According to DFT (PBE), K4LiTlSn3 [Cc] has a magnetic moment of 0.00 μB per atom.